Simulation summary

amorphous Al2O3 with 7.2 OH per 100 Å² of surface, reaction O-H* + MoO2Cl2 → O-MoO2Cl* + HCl at a full inhibitor layer of acetylacetone (enol) (bound by Hacac + OH* → C5H7O2* + H2O; 3.6 per nm²), 1.11 nm² slab cell, gas phase at 10 Pa | transition-state theory on HSE06-D3(BJ)//r²SCAN+rVV10 (remark: not checked against measurements; one patch of a glass that a learned potential made; the slab has a lower form; with estimated vibrations) | kB T² d ln k/dT for the reaction from the adsorbed state at 400 °C 1.12 eV | lg(k/s⁻¹) for the reaction starting from the adsorbed state, 400 °C 3.8 | log10 of the rate constant of the reverse reaction in s⁻¹ at 400 °C 10.9 | log10 of the reactive uptake coefficient at 400 °C -10.3